Simulation summary

r²SCAN+rVV10 run on CIPS (copper indium thiophosphate) finished: net magnetization = 0.00 μB/atom
r²SCAN+rVV10 run on chalcopyrite cadmium tin arsenide finished: net magnetization = 0.00 μB/atom
r²SCAN+U run on Ba₅Cr₅O₁₄ in P3̄m1, trigonal finished: net magnetization = 0.00 μB/atom
DFT (r2SCAN) run on Sn₅Te₆ in C2/m, monoclinic finished: net magnetization = 0.00 μB/atom
r²SCAN+U run on NiMnSb₂O₆ in C2/c, monoclinic finished: net magnetization = 0.50 μB/atom
r²SCAN0 run on DyTaO4 in P2/c (remark: 4f moments left out) finished: net magnetization = 0.00 μB/atom
r²SCAN+rVV10 run on BaSbO2Cl in Cmcm finished: net magnetization = 0.00 μB/atom
DFT (r2SCAN) run on tetragonal thallium indium diselenide finished: net magnetization = 0.00 μB/atom
r²SCAN+rVV10 run on La₇PBr₁₂ in R3̄, rhombohedral finished: net magnetization = 0.00 μB/atom
DFT (r2SCAN) run on YTh₃ in Pm3̄m, cubic finished: net magnetization = 0.00 μB/atom
DFT (r2SCAN) run on kravtsovite (PdAg₂S) finished: net magnetization = 0.00 μB/atom
DFT (r2SCAN) run on BaAgGe in Imm2, orthorhombic finished: net magnetization = 0.00 μB/atom
r²SCAN+U run on barium manganate(V) (Ba₃Mn₂O₈) in R3̄m, rhombohedral finished: net magnetization = 0.00 μB/atom
HSE06+D3 run on RhTe₆Cl₃ in R3̄c, rhombohedral finished: net magnetization = 0.00 μB/atom
DFT (r2SCAN) run on gamma-titanium monohydride in P4₂/mmc, tetragonal finished: net magnetization = 0.00 μB/atom
DFT (r2SCAN) run on ZrFe₆Ge₆ in P6/mmm, hexagonal finished: net magnetization = 0.00 μB/atom